Calculations on a freestanding nanowire (growth direction [100], diameter 1.48 nm) of Pt (platinum) (Fm-3m, cubic) (45 atoms per repeat) with PBEsol (remark: this method missed its lab check on elements' work functions) yield a work function of 5.37 eV.

With ωB97X-D3(BJ), we obtain for gaseous ZnMe(NCO) (name: (isocyanato)(methyl)zinc) a Zn-C distance (center to ligand) of 1.921 Å, a Zn-N distance of 1.808 Å and a C-Zn-N angle of 180 degrees.

With ωB97X-D3(BJ), we obtain for the transition state of the gas-phase reaction Ru(EtCp)(dmpd) + Si(OH)(NH2)3 → Ru(OSi(NH2)3)(EtCp) + Hdmpd (singlet path; second reactant: a molecular model of a silanol on nitride; surface modeled: silicon nitride; Hdmpd: 2,4-dimethyl-1,3-pentadiene, dmpd: 2,4-dimethylpentadienyl) a Ru-C distance (breaking bond) of 2.13 Å, a Ru-C Mayer bond order (breaking bond) of 1.90, a H-O distance (breaking bond) of 1.22 Å, a H-O Mayer bond order (breaking bond) of 0.38, a Ru-O distance (forming bond) of 2.10 Å and a Ru-O Mayer bond order (forming bond) of 0.30.

Calculations on NiAs-type platinum monobismuthide (r2SCAN structure) with r²SCAN yield a product ρλ of resistivity and mean free path (constant mean free path, along a) of 9.01 ×10⁻¹⁶ Ω m², a product ρλ of resistivity and mean free path (constant mean free path, along c) of 12.4 ×10⁻¹⁶ Ω m² and a product ρλ of resistivity and mean free path (constant mean free path, from the conductivity's mean over directions) of 9.92 ×10⁻¹⁶ Ω m².

Calculations on an O atom (bonded to 3 In and 1 Zn at 2.01 to 2.34 Å) in amorphous In-Ga-Zn oxide (In:Ga:Zn = 4:1:1) (defect-free, quenched sample 3) with r²SCAN (remark: such values missed their lab check; a learned potential made the glass) yield a quadrupole coupling C_Q of ¹⁷O of 2.73 MHz and a field-gradient asymmetry η of 0.58.

Calculations on Ga-substituted Si (Fd-3m, dopant site fraction 3.12%, dopant density 1.5×10²¹ cm⁻³) (periodic array of neutral dopants, at the undoped r2SCAN lattice, no spin-orbit coupling) with HSE06 on r²SCAN geometries (remark: not checked against measurements) yield a dopant scattering potential for holes (rms matrix element times cell volume, between states 0.82 Å⁻¹ apart and 0.32 eV from the band edge) of 100 eV Å³.

With r²SCAN+rVV10, we obtain for amorphous SiO<sub>2</sub> bearing 4.1 Si-CH<sub>3</sub> per nm², with adsorbed HBr (coverage 0.69 per nm², intact) (remark: one small patch, and a learned potential made the glass) a deformation energy of the surface of 0.02 eV, a deformation energy of the adsorbate of 0.00 eV, an interaction energy of the deformed adsorbate and surface of -0.39 eV, a nonlocal dispersion term of the adsorption energy of -0.16 eV, a zero-point energy change on adsorption of 0.04 eV and a highest harmonic wavenumber of the adsorbate of 2436 cm-1.

Calculations on the gas-phase DEA reaction TiF<sub>3</sub> + e⁻ → TiF<sub>2</sub>⁻ + F with PBE0-D3(BJ)//ωB97X-D3(BJ) (remark: not checked against measurements) yield a thermochemical threshold energy at 0 K of 5.37 eV.

With DD-PBE0, we obtain for interstitial oxygen in amorphous InGaZnO<sub>4</sub> quenched at 270 K/ps (at a site where it rests at charge 0 as a peroxide ion, with O bonded to Zn at 2.02 Å, Ga at 2.06 Å, and O bonded to Ga at 1.98 Å, Zn at 2.03 Å) (remark: a learned potential made the glass; not checked against measurements, and a related check on crystals missed; a single hole may be bound too weakly; one site in one model; includes a lasting rearrangement of the glass) an effective correlation energy U of -0.24 eV.

Calculations on gaseous B(SiH3) (name: (silyl)boron) with PBE0-D3(BJ)//ωB97X-D3(BJ) (remark: not checked against measurements; a structure keeps a stray imaginary mode) yield a vertical ionization energy of 8.27 eV, an adiabatic ionization energy of 8.08 eV, a vertical electron affinity of 0.96 eV and an adiabatic electron affinity of 1.16 eV.

With harmonic transition-state theory on r²SCAN+rVV10//rev-vdW-DF2, we obtain for the surface reaction Rh(acac)2(ads) + O(ads) → Rh(CH<sub>3</sub>C(O)CHC(CH<sub>2</sub>)O)(acac)(ads) + OH(ads) on Rh(211) (acac: acetylacetonate) (remark: the same calculation in rev-vdW-DF2 missed its lab check on barriers; the barrier may be too low, as DFT didn't follow the whole path; the slab's lower magnetic state isn't used) a log10 of the forward rate constant in s⁻¹ (200 °C, per site at unit coverages) of 1.2, a log10 of the forward rate constant in s⁻¹ (300 °C, per site at unit coverages) of 3.1, a log10 of the forward rate constant in s⁻¹ (400 °C, per site at unit coverages) of 4.4 and a log10 of the backward rate constant in s⁻¹ (300 °C, per site at unit coverages) of -2.1.

Calculations on the reaction [C4H9S]* + Ru(dmpd)2 → dmpd* + [C4H9S]Ru(dmpd) (Ru(dmpd)2 = bis(2,4-dimethylpentadienyl)ruthenium) at a full inhibitor layer of butanethiol (bound by BuSH → C4H9S* + ½ H2; 5.7 per nm²), less one molecule per cell, on clean Ru(0001) (1.57 nm² cell, gas at 10 Pa) with transition-state theory on r²SCAN+rVV10 (remark: not checked against measurements; from a constrained structure, not a true saddle; with estimated vibrations) yield a log10 of the prefactor of the reaction from the adsorbed state in s⁻¹ (250 °C) of 12.3 and a log10 of the rate constant of the reaction from the adsorbed state in s⁻¹ (250 °C) of -45.4.